rhombohedral CuAlSiO4 in R-3 was studied in r2SCAN+U, where its V/N equals 12.0 Å³/atom.
PdPb3Bi2 in P4/nmm was studied in optB86b-vdW, where its V/N equals 27.6 Å³/atom.
orthorhombic RhOBr in Pmmn was studied in optB86b-vdW, where its V/N equals 17.8 Å³/atom.
Within DFT (r2SCAN), PaTa2B3O12 in I41/amd is found to have a V/N of 9.6 Å³/atom.
monoclinic YScTe2Se2 in P2_1 was studied in DFT (r2SCAN), where its V/N equals 28.1 Å³/atom.
rhombohedral FeSc(BO3)2 in R-3 was studied in r2SCAN+U, where its V/N equals 9.5 Å³/atom.
Within DFT (r2SCAN), Hf3RuOs2 in Cmcm is found to have a V/N of 17.6 Å³/atom.
Within r2SCAN+rVV10, monoclinic In2SnBi2 in C2/m is found to have a V/N of 29.1 Å³/atom.